DFT results

According to GGA-PBE, MoCrAl(110) (#107) (4.4 Å thick film) (remark: doubtful) has a mean distance to the nearest neighbour of 2.409 Å, a distance between the film's outermost nuclei of 2.458 Å and a shortest distance between two atoms of 2.270 Å. According to r2SCAN+D3(BJ), a sheet of GaTeCl (Pnnm) (3 layers) has a mean distance to the nearest neighbour of 2.331 Å, a height between the outermost atoms of 19.63 Å and a mean spacing of the layers of 7.219 Å. According to GGA-PBE, the (001) surface plane of wulfenite (lead molybdate) (#88) (6.2 Å thick film) has a mean distance to the nearest neighbour of 1.899 Å, a distance between the film's outermost nuclei of 4.811 Å and a shortest distance between two atoms of 1.738 Å. At the r2SCAN+D3(BJ) level, a freestanding sheet of ordered WSe1.5S0.5 (#8) (layer count 1) shows a mean distance to the nearest neighbour of 2.466 Å, a height between the outermost atoms of 3.420 Å, a lattice constant a of 6.533 Å and a lattice constant b of 11.32 Å. According to LDA, antimony arsenide(11-20) (#160) (6.1 Å thick film) has a mean distance to the nearest neighbour of 2.578 Å, a distance between the film's outermost nuclei of 3.809 Å and a shortest distance between two atoms of 2.480 Å. According to PBE+D3(BJ), a sheet of NiClI (R3m) (2 layers) has a mean distance to the nearest neighbour of 2.531 Å, a height between the outermost atoms of 8.907 Å and a mean spacing of the layers of 6.082 Å. According to LDA, ordered Ga0.5Al0.5P(11-20) (#156) (7.6 Å thick film) has a mean distance to the nearest neighbour of 2.305 Å, a distance between the film's outermost nuclei of 6.133 Å and a shortest distance between two atoms of 2.277 Å. According to PBE+D3(BJ), a freestanding sheet of MgCdCl2Br2 (#8) (2 layers thick) has a mean distance to the nearest neighbour of 2.599 Å, a height between the outermost atoms of 9.329 Å and a mean spacing of the layers of 6.160 Å. At the r²SCAN level, orthorhombic silver sulfate(010) (#70) (14.2 Å thick film) shows a mean distance to the nearest neighbour of 1.732 Å, a distance between the film's outermost nuclei of 12.77 Å and a shortest distance between two atoms of 1.474 Å. According to GGA-PBE, Ga2Al2Sb3As(11-20) (#160) (10.8 Å thick film) has a mean distance to the nearest neighbour of 2.599 Å, a distance between the film's outermost nuclei of 9.383 Å and a shortest distance between two atoms of 2.440 Å. At the GGA-PBEsol level, Ta2WCN2(010) (#38) (4.4 Å thick film) shows a mean distance to the nearest neighbour of 2.096 Å, a distance between the film's outermost nuclei of 2.813 Å and a shortest distance between two atoms of 2.048 Å. At the GGA-PBEsol level, Ni9Al2Ge(0001) (#164) (12.2 Å thick film) shows a mean distance to the nearest neighbour of 2.459 Å, a distance between the film's outermost nuclei of 10.35 Å and a shortest distance between two atoms of 2.445 Å.